DFT results

r²SCAN on HSE06 geometries predicts that Sc on Zr's site in monoclinic ZrO2 (space group P21/c) (charge 0, spin 1/2, about C1 symmetry, nucleus: Zr with 7 O at 2.04 to 2.24 Å, 2.17 Å from the atom with the most spin) (remark: a lower, rearranged state exists; the isotropic part is numerically unsure by about 3 MHz; the isotropic part lacks core polarization; in a test radical the isotropic part was over 25% off the all-electron value) has an isotropic ⁹¹Zr hyperfine coupling a of 10.1 MHz.